SbBO3 [P-1], sheet, 4 layers by HSE06+D3(BJ) => me* 1.29 m0
MgGa3 [Pm-3m], (111) surface, 9.5 Å film by r2SCAN+SOC (remark: doubtful) => γ_surf 0.5 J/m²
CaFe4Sb12 [Im-3], Cd substituting for Sb, 1 in 24 by r2SCAN meta-GGA (remark: doubtful) => a 9.204 angstrom, doped-site bond distance d_avg, averaged over the 2 nearest neighbours 2.706 angstrom, relative change in mean atomic volume 1.439 %
Mg14CuBi [P-6m2], Mn substituting for Mg (next to 12 Mg), 1 in 28 by r2SCAN meta-GGA => near-Fermi-level density of states (DOS, window half-width ≈ 0.4 eV) 0.399 states/eV per atom, spin polarization around the Fermi energy -7.83 %, total spin moment ms of the cell 3.55 μ_B, maximum local spin moment 4.288 μ_B